Computed values

compound & symmetry & system & method & remark & result \\
\hline
a-SiO₂ (low density) containing one interstitial Ir atom & - & q = +1 e, Fermi level in mid-gap, arithmetic mean over the global-minimum sites of the cells & PBEsol on r2SCAN geometries & not checked against measurements; the glass is a bond-switching model & incorporation energy with respect to bulk Ir 6.10 eV; E_sol vs. isolated Ir atom -2.28 eV \\
hexagonal Hf & No. 194 & Mo at a substitutional site & r²SCAN & not checked against measurements & E_sol(Mo) vs. bulk Mo 1.11 eV \\
cubic CoSi₂ & No. 225 & substitutional Os impurity at the Si site & PBEsol on r2SCAN geometries & not checked against measurements & defect formation energy of dissolved Os, chemical potentials fixed by bulk Os and bulk Si 1.24 eV \\
hexagonal AlV₂C & No. 194 & Rh interstitial & optB86b-vdW on r2SCAN geometries & not checked against measurements & E_sol(Rh) vs. bulk Rh 2.03 eV \\
cubic AlSc & No. 221 & substitutional Li impurity at the Sc site & optB86b-vdW on r2SCAN geometries & not checked against measurements & defect formation energy of dissolved Li, chemical potentials fixed by bulk Li and bulk Sc 0.49 eV \\
tungsten interstitial in amorphous LaAlO₃ & - & q = +1 e, Fermi level in mid-gap, arithmetic mean over the global-minimum sites of the cells & r2SCAN+rVV10 on r2SCAN geometries & not checked against measurements; a learned potential made the glass & incorporation energy with respect to bulk W 3.70 eV; E_sol vs. isolated W atom -4.65 eV \\
TiSi2 & Fddd & interstitial S, most stable site, S taken from H2S with release of H2 & r2SCAN+rVV10 on rescaled r2SCAN geometries & not checked against measurements; the lowest interstitial has a host atom off its site, which may take a high barrier to reach & energy of solution ΔE_sol (ZPE not included) 2.30 eV; zero-point-corrected dissolution energy (zero-point term from r²SCAN) 2.20 eV \\
orthorhombic ZrSi₂ & No. 63 & substitutional Ru impurity at the Zr site & r²SCAN & not checked against measurements & defect formation energy of dissolved Ru, chemical potentials fixed by bulk Ru and bulk Zr 2.62 eV \\
hexagonal Ti₃SiC₂ & No. 194 & Zn interstitial & r²SCAN & not checked against measurements & E_sol(Zn) vs. bulk Zn 1.19 eV \\
W2C & P-31m & Ca on W's site, rich limits set by the pure elements or spontaneous vacancies, ignoring other compounds & RPBE on r2SCAN geometries & not checked against measurements & solution energy of Ca under W-rich conditions, relative to bulk Ca 1.26 eV; solution energy of Ca under C-rich conditions, relative to bulk Ca 1.21 eV \\
tetragonal Nb₄N₃ & No. 139 & Ti interstitial & r²SCAN & not checked against measurements & E_sol(Ti) vs. bulk Ti 5.62 eV \\
magnesium interstitial in amorphous Ru₃₇Ta₃₇N₂₆ & - & starting positions at the largest voids, after relaxation, mean over sites & RPBE on r2SCAN geometries & not checked against measurements; a learned potential made the glass & incorporation energy with respect to bulk Mg 0.63 eV \\
cubic AlMo₃ & No. 223 & substitutional K impurity at the Mo site & optB86b-vdW on r2SCAN geometries & not checked against measurements & defect formation energy of dissolved K, chemical potentials fixed by bulk K and bulk Mo 6.63 eV \\
MoN & Pnma & Ir on Mo's site & r²SCAN & not checked against measurements; the perfect host can distort, which makes this less sure & defect formation energy of dissolved Ir, chemical potentials fixed by bulk Ir and bulk Mo 3.36 eV \\
titanium interstitial in amorphous SiO₂ & - & for q = 0, averaged over cells with only the lowest-energy site of each counted & PBEsol on r2SCAN geometries & not checked against measurements; a learned potential made the glass & incorporation energy with respect to bulk Ti 1.96 eV; E_sol vs. isolated Ti atom -3.87 eV \\
cubic WN & No. 221 & C bound to the W vacancy, C–W coordination number 5, E_f(V_W) included, reference states: diamond and elemental W & r2SCAN+rVV10 on rescaled r2SCAN geometries & not checked against measurements & energy of solution ΔE_sol (ZPE not included) 3.36 eV \\
amorphous La2Si2O7 & - & one H2O molecule, at one cell's lowest site, centred 2.52 Å from the nearest atom of the undisturbed glass, closest contact H to O 1.66 Å & r2SCAN+rVV10 & not checked against measurements; a learned potential made the glass; for the intact gas, which may also react with the glass & insertion energy (from the gas phase, negative when bound) -1.13 eV; ΔZPE of dissolution 0.12 eV \\
tetragonal Ti₂N & No. 136 & I interstitial, most stable site, I next to 8 Ti and 3 N, host Ti/N displaced off the lattice sites, I taken from HI with release of H2 & r²SCAN & not checked against measurements; the lowest interstitial has a host atom off its site, which may take a high barrier to reach; in the undisturbed crystal it would dissolve less, bind to vacancies more strongly and perhaps move faster; the small cell strains the interstitial, raising its energy & energy of solution ΔE_sol (ZPE not included) 6.92 eV; E_sol (with ZPE) 6.95 eV \\
IrO2 & P42/mnm & interstitial Re & RPBE on r2SCAN geometries & not checked against measurements; it pushes an atom of Ir off its site & E_sol(Re) vs. bulk Re 4.25 eV \\
cubic ZrC & No. 225 & substitutional K impurity at the Zr site, element-rich limits at μ_i = μ_i(pure element) or where a vacancy formation energy reaches zero, other compounds neglected & RPBE on r2SCAN geometries & not checked against measurements & solution energy of K under Zr-rich conditions, relative to bulk K 8.55 eV; solution energy of K under C-rich conditions, relative to bulk K 7.68 eV \\
tetragonal MoSi₂ & No. 139 & substitutional Ca impurity at the Mo site & PBEsol on r2SCAN geometries & not checked against measurements; may not be converged with the cell's size & defect formation energy of dissolved Ca, chemical potentials fixed by bulk Ca and bulk Mo 4.36 eV \\
cubic CoSi & No. 198 & B interstitial, minimum-energy position, 3 Si and 4 Co around B, α-B (rhombohedral) as the reservoir & PBEsol on rescaled r2SCAN geometries & not checked against measurements & energy of solution ΔE_sol (ZPE not included) 2.79 eV \\
nickel interstitial in amorphous GeSe & - & q = +1 e, Fermi level in mid-gap, arithmetic mean over the global-minimum sites of the cells & HSE06 on r2SCAN geometries & not checked against measurements; a learned potential made the glass; charge or spin leaves the guest in some cells & E_sol vs. isolated Ni atom -3.62 eV \\
extra Fe atom in organosilicate glass (SiCOH) with CH₂ as a quarter of its bridges & - & q = +2 e, Fermi level in mid-gap, arithmetic mean over the global-minimum sites of the cells & HSE06 on r2SCAN geometries & not checked against measurements; the glass is a bond-switching model & E_sol vs. isolated Fe atom 0.07 eV \\